DFT results

We ran DFT-LDA on B3P2Bi [P3m1] and found that its density of states within about 0.4 eV of the Fermi level is 0.090 states/eV per atom.
When Ti2TaAlC2 [P63mc] is calculated with HSE06 hybrid DFT, the density of states within about 0.4 eV of the Fermi level is 0.258 states/eV per atom.
We ran LDA (VWN) on RhTaZr2 [Cmmm] and found that its density of states within about 0.4 eV of the Fermi level is 0.913 states/eV per atom.
When ZrHfY4N6 [C2/m] is calculated with DFT-LDA, the density of states within about 0.4 eV of the Fermi level is 0.193 states/eV per atom.
We ran MGGAC on Al5GaN5P [P3m1] (+3% biaxial strain in the (0001) plane, other dimensions held) and found that its density of states within about 0.4 eV of the Fermi level is 0.025 states/eV per atom.
We ran r2SCAN meta-GGA on Fe [Fm-3m] (remark: doubtful) and found that its density of states within about 0.4 eV of the Fermi level is 1.613 states/eV per atom, its shear modulus (Hill average) is 183.5 GPa, its Young's modulus (Hill average) is 461.0 GPa, its elastic constant C11 is 457.9 GPa, its elastic constant C12 is 243.4 GPa and its elastic constant C44 is 263.0 GPa. As measured, Fe (α bcc, Im-3m) has a shear modulus of 82 GPa. As measured, Fe (α, Im-3m) has a Young's modulus of 210 GPa (293 K).
When NiIr3Si2 [P-4m2] is calculated with r2SCAN meta-GGA, the density of states within about 0.4 eV of the Fermi level is 0.562 states/eV per atom.
When Nb5TaN6 [P-6] is calculated with OFR2, the density of states within about 0.4 eV of the Fermi level is 0.162 states/eV per atom and the energy of mixing from TaN and NbN in the P-62m structure is -2.399 meV/atom.
We ran OFR2 on Al2ZrZn3Ir6 [Immm] (+0.75% biaxial strain in the (100) plane) and found that its density of states within about 0.4 eV of the Fermi level is 0.242 states/eV per atom.
We ran AM05 on SnHgZn2S4 [Pmm2] and found that its density of states within about 0.4 eV of the Fermi level is 0.172 states/eV per atom.
When AuGeSb [P213] is calculated with OFR2 (remark: doubtful), the density of states within about 0.4 eV of the Fermi level is 0.351 states/eV per atom.
We ran rVV10 on NbHfN2 [P-3m1] (2 + 2 superlattice) and found that its density of states within about 0.4 eV of the Fermi level is 0.278 states/eV per atom.
When AgCu2Ni9 [C2/m] is calculated with HSEsol, the density of states within about 0.4 eV of the Fermi level is 0.228 states/eV per atom, the spin polarisation near the Fermi level is -3.02 %, the largest spin moment on one atom is 1.047 μB and the energy of mixing from Ni3Cu and Ni3Ag in the R-3m structure is -2.315 meV/atom.
We ran DFT (PBEsol) on Au2ScHgSi2 [Amm2] and found that its density of states within about 0.4 eV of the Fermi level is 0.288 states/eV per atom.
When In4AuCuSc6 [I4/mmm] (-3% biaxial strain in the (001) plane) is calculated with HSE06 hybrid DFT, the density of states within about 0.4 eV of the Fermi level is 0.581 states/eV per atom and the mean in-plane stress, positive in tension is -2.305 GPa.
We ran SCAN on NbSe2 [C2/m] and found that its density of states within about 0.4 eV of the Fermi level is 0.529 states/eV per atom.
When Pd2Ti2La [Fmmm] is calculated with mBEEF, the density of states within about 0.4 eV of the Fermi level is 0.969 states/eV per atom.
When HfRu2In [Immm] is calculated with r2SCAN+SOC, the density of states within about 0.4 eV of the Fermi level is 0.913 states/eV per atom.
When Ga2In2Co2Fe [Fmmm] is calculated with LDA (VWN) (remark: doubtful: the cells may be in different spin or electronic states, so their differences needn't come from the stated change), the density of states within about 0.4 eV of the Fermi level is 0.782 states/eV per atom.
When AlTa3C2 MAX phase (+1.5% uniaxial strain along [1-100], other dimensions held) is calculated with N12, the density of states within about 0.4 eV of the Fermi level is 0.220 states/eV per atom.
We ran HSE06 hybrid DFT on Hf3ZrV2N6 [P-6m2] and found that its density of states within about 0.4 eV of the Fermi level is 0.354 states/eV per atom.
We ran LDA (VWN) on Mo2WVSi8 [P4/mmm] and found that its density of states within about 0.4 eV of the Fermi level is 0.240 states/eV per atom.
When Ag3Sb [Pmmn] is calculated with LDA (VWN), the density of states within about 0.4 eV of the Fermi level is 0.258 states/eV per atom.
We ran LAK on Sc2SiSe [C2/m] and found that its density of states within about 0.4 eV of the Fermi level is 0.208 states/eV per atom.
We ran MS-B86bl on WRb3S4 [I-43m] and found that its density of states within about 0.4 eV of the Fermi level is 0.606 states/eV per atom.
When In2AuAg3Y6 [I4mm] is calculated with HSEsol, the density of states within about 0.4 eV of the Fermi level is 0.514 states/eV per atom and the energy of mixing from Y3Ag2In and Y3Au2In in the P4/mmm structure is -3.273 meV/atom.
When Ir2CrGaO8 [Immm] is calculated with r2SCAN meta-GGA, the density of states within about 0.4 eV of the Fermi level is 0.353 states/eV per atom, the spin polarisation near the Fermi level is -4.69 %, the highest zone-centre vibration of the computed cell is 775.5 cm⁻¹, the largest spin moment on one atom is 2.179 μB and the energy of mixing from IrGaO4 and IrCrO4 in the Cmmm structure is -5.528 meV/atom.
When L12 PbPd3 is calculated with DFT-LDA, the density of states within about 0.4 eV of the Fermi level is 0.425 states/eV per atom.
We ran r2SCAN meta-GGA on MoZrHf2Se8 [C2/m] (remark: not the ground state) and found that its density of states within about 0.4 eV of the Fermi level is 0.292 states/eV per atom, its spin polarisation near the Fermi level is 75.69 % and its largest spin moment on one atom is 1.710 μB.
When Al2Au3PdMg4 [C2] is calculated with WC, the density of states within about 0.4 eV of the Fermi level is 0.327 states/eV per atom.
When Mo3NbTi4N4 [I4mm] is calculated with BEEF-vdW, the density of states within about 0.4 eV of the Fermi level is 0.584 states/eV per atom.
When NbTi5CN5 [P3m1] is calculated with vdW-DF2, the density of states within about 0.4 eV of the Fermi level is 0.466 states/eV per atom.